amorphous SiO2 surface carrying 4.1 × 10¹⁴ OH/cm², band of the bend of OH bonded to Si (the higher in wavenumber of 2 such; one mode per cell) at the reacting site before the step O-H* + O-Ru(EtCp)* → (O)2Ru* + EtCpH (earlier: Ru(EtCp)(dmpd) binds at O-H and loses dmpd as Hdmpd; dmpd = 2,4-dimethylpentadienyl), A_cell = 1.5 nm²; GGA-PBEsol (remark: not checked against measurements; one small patch, and a learned potential made the glass; rough, from few k-points); in-plane IR intensity per cell (x + y): 4.5 km/mol